Computed values

zinc-blende InP, Sn_In, charge state +1 by r²SCAN (remark: such values missed their lab check, which had only other elements; one k-point can split like atoms by about 0.3 eV) => P 2p ΔBE (initial state, defective minus perfect crystal, 4-atom average at 2.5 Å from the defect center) 0.61 eV, In 3d ΔBE (initial state, defective minus perfect crystal, 11-atom average at 4.2 Å from the defect center) 0.30 eV